When a loss peak (mostly the O-H stretch of weakly hydrogen-bonded OH bonded to Si; the lower in wavenumber of 2 such) in the infrared difference spectrum (after less before, reacting groups only, field normal to the surface, 20 cm-1 line width) of the step O-Hf(C5H5)2Cl* + H2O → O-Hf(C5H5)2(OH)* + HCl (earlier: HfCp2Cl2 binds at O-H and loses Cl as HCl) on α-cristobalite SiO2(101) with 4.9 single silanols per nm² (1.6 nm² cell) is calculated with r2SCAN+rVV10 (remark: not checked against measurements; the product may have lower forms), the I_IR lost per cell (one line of equal height) is 100 km/mol. We ran r2SCAN+rVV10 on a loss peak (mostly the O-H stretch of OH bonded to Ge) in the infrared difference spectrum (after less before, reacting groups only, field normal to the surface, 20 cm-1 line width) of the step O-H* + MoO2Cl2 → O-MoO2Cl* + HCl on (OH + H)/Ge(100)-(2×1) with one pair on every dimer and all pairs oriented alike along the row (cell area 1.3 nm²) (remark: not checked against measurements; the product may have lower forms) and found that its I_IR lost per cell (one line of equal height) is 16 km/mol. We ran r2SCAN+rVV10 on a loss peak (mostly the O-H stretch of OH bonded to Ga) in the infrared difference spectrum (after less before, reacting groups only, field normal to the surface, 20 cm-1 line width) of the step O-SiH3* + H2O → O-SiH2(OH)* + H2 (earlier: SiH3(NiPr2) binds at O-H and loses NiPr2 as HNiPr2) on a-InGaZnO4 terminated by OH at an areal density of 6.9 nm⁻² (cell area 1.2 nm²) (remark: not checked against measurements; one small patch, and a learned potential made the glass; the product may have lower forms) and found that its I_IR lost per cell (one line of equal height) is 2.5 km/mol.